tetragonal strontium tungstate by GW (G0W0 from HSE06) → calculated band gap 7.40 eV
SiI$_{2}$Br (Pnma) by r²SCAN+rVV10 → calculated band gap 3.40 eV
antifluorite lithium sulfide by HSE06 hybrid DFT → calculated band gap 4.33 eV
K$_{2}$Mg$_{3}$S$_{4}$ (P2/c) by HSE06 hybrid DFT → calculated band gap 4.21 eV
Ca$_{2}$SCl$_{2}$ (P$\bar{3}$m1) by HSE06 hybrid DFT → calculated band gap 4.85 eV
Cu$_{4}$TiS$_{4}$ (I$\bar{4}$2m) by HSE06 hybrid DFT → calculated band gap 2.38 eV
Fe$_{5}$Ni$_{4}$ (I4/mmm) by r2SCAN meta-GGA → calculated band gap 0.00 eV
bonazziite (tetraarsenic tetrasulfide) by HSE06+D3 → calculated band gap 2.15 eV [measured: As4S4 (α-realgar, P21/c): band gap 2.4 eV]
YPtCu (Cmcm) by r2SCAN meta-GGA → calculated band gap 0.00 eV
BaSi$_{4}$O$_{9}$ (P321) by HSE06 hybrid DFT → calculated band gap 6.45 eV
Dy$_{5}$Pb$_{3}$N (P6$_{3}$/mcm) by HSE06 hybrid DFT (remark: 4f levels left out) → calculated band gap 0.00 eV
Pr$_{3}$OsSi (Fmmm) by r2SCAN meta-GGA (remark: 4f levels left out) → calculated band gap 0.00 eV